Calculated properties

When V_O near the SiO$_2$/Si(110) interface (2.6 Å from interface 2 in a-SiO$_2$, coordinated by 2 Si) is calculated with DFT-HSE06 (remark: one site in one model), the total spin magnetization in charge state 0 is 0.00 Bohr magnetons and the shortest Si···Si separation across the vacancy, charge state 0 is 2.31 Å.
When O interstitial near the amorphous Al$_2$O$_3$/amorphous InGa$_3$Zn$_2$O$_8$ interface (6.4 Å into the amorphous InGa3Zn2O8 from interface 2, bonded to 1 O at charge +2, bonded to 1 Ga + 2 In + 1 Zn at charge -2) is calculated with DFT-HSE06 (remark: one site in one model; the defect moves or rebonds away from this site), the total spin magnetization in charge state 0 is 0.00 Bohr magnetons, the length of the shortest bond formed by the O atom, with Ga, charge state 0 is 1.889 Å and the Q(O) from IAO analysis, charge state 0 is -0.92 e.
When a C dangling bond (backed by three Si) with added SH near the interface of SiO2 on the polar faces of 4H-SiC (interface 2 (SiO$_2$ on the carbon face, (000$\bar{1}$), of 4H-SiC), 0.9 Å into the 4H-SiC) is calculated with DFT-HSE06 (remark: one site in one model), the total spin magnetization in charge state +1 is 1 Bohr magnetons and the largest atomic Hirshfeld spin population, on S, charge state +1 is 0.49 Bohr magnetons.
We ran DFT-HSE06 on near-interfacial V_O defect with one S atom added, a-Al$_2$O$_3$ on a-InGaZnO$_4$ (0.2 angstroms inside the InGaZnO$_4$ (amorphous) from interface 1) (remark: one site in one model) and found that its total spin magnetization in charge state +4 is 0.00 Bohr magnetons, its length of the shortest bond formed by the S atom, with O, charge state +4 is 1.56 Å and its Q(S) from IAO analysis, charge state +4 is 1.00 e.